Calculated properties

| compound | system | theory | remark | result |
|---|---|---|---|---|
| m-Hf₀.₅Zr₀.₅O₂ (110) slab in vacuum (P21/c, 8 cation layers) | alternating Hf and Zr planes, 3 HCl adsorbed per 38 Å² cell on each surface | r2SCAN+rVV10 | not checked against measurements; sensitive to the arrangement of H | interlayer spacing between cation layers 7 and 8 (numbered from the surface with the higher vacuum level) 1.610 angstrom |
| unsupported 8-cation-layer (011) slab cleaved from ferroelectric o-ZrO₂ (Pca21) | polar axis: c, biaxial strain: -1.5%, adsorbates: none | r2SCAN+rVV10 | not checked against measurements; it may have no barrier to the lower form; only metastable | cation interlayer distance d_7,8, counted from the positive polar face 1.545 angstrom |